First-principles data

wurtzite GaN, Cr_Ga defect, charge +1, spin 1, about C3v symmetry, nucleus: Ga with 4 N at 1.93 to 1.99 Å, 3.2 Å from the atom with the most spin, mean of 6 alike; HSE06 (remark: the isotropic part lacks core polarization); ⁶⁹Ga isotropic hyperfine coupling 24.9 MHz; axial hyperfine coupling constant b of ⁶⁹Ga (with A∥ = a + 2b) 1.64 MHz